With PBEsol, we obtain for tetragonal AlInSb₂ in P4̄m2, tetragonal ((110) biaxial strain, ε = +2%) (remark: doubtful: the gap is so narrow that the bands may be inverted) an average electron effective mass of 0.03 m₀.

With PBEsol, we obtain for a sheet of CdBr2 (on the lattice of HgBr2) an average electron effective mass of 0.46 m₀.

With GLLB-SC, we obtain for orthorhombic Ge₃HfF₁₀ in Pmmm, orthorhombic an average electron effective mass of 0.64 m₀.

Calculations on Ba2SrHf3O9 in P4/mmm with PBE yield an average electron effective mass of 0.49 m₀.

Calculations on tetragonal Pb₅S₄Se in I4̄m2, tetragonal with optB86b-vdW+U (remark: doubtful) yield an average electron effective mass of 0.57 m₀.

Calculations on trigonal NaCsI₂ in P3̄m1, trigonal with PBEsol yield an average electron effective mass of 0.28 m₀.

With rVV10, we obtain for orthorhombic Ti₂SnBa₃O₉ in Cmm2, orthorhombic (remark: doubtful) an average electron effective mass of 1.04 m₀.

With PBEsol, we obtain for monoclinic VTaO₅ in Cm, monoclinic (+4.5% strain applied along the [100] axis) (remark: doubtful) an average electron effective mass of 3.71 m₀.

With PBE, we obtain for SrHCl in P63/mmc an average electron effective mass of 0.80 m₀.

Calculations on cubic VGaSr₂O₆ in Fm3̄m, cubic with PBEsol yield an average electron effective mass of 1.55 m₀.

With PBEsol, we obtain for rhombohedral HfAl₂BaO₆ in R32, rhombohedral (under an applied pressure of 3 GPa) an average electron effective mass of 0.52 m₀.

With PBEsol, we obtain for rhombohedral Ga₃InP₄ in R3m, rhombohedral ((0001) biaxial strain, ε = +1.5%) an average electron effective mass of 0.13 m₀.

With RPBE, we obtain for trigonal Pb₆S₅Se in P3̄m1, trigonal (remark: doubtful) an average electron effective mass of 0.16 m₀.

With r2SCAN, we obtain for monoclinic SnHfSi₂O₈ in Pm, monoclinic (+3% biaxial (001) strain at constant perpendicular cell length) an average electron effective mass of 0.39 m₀.

With PBE+U, we obtain for monoclinic GaInCu₂O₄ in P2/m, monoclinic an average electron effective mass of 0.41 m₀.

Calculations on Al3As2Sb in Cm with PBE yield an average electron effective mass of 0.10 m₀.